At the MEAM (force field) level, L10 FePd (at 1.5 GPa) shows an enthalpy difference with respect to the CsCl-type structure of -240.6 meV/atom.